DFT results

At the PBEsol level, diffusion of the pair of substitutional Sn and a vacancy on Si sites along the (011) twin boundary in C54 TiSi2 (in the a<b<c setting) (remark: not checked against measurements) shows a defect segregation energy with respect to bulk TiSi2 (negative = bound) of -1.12 eV.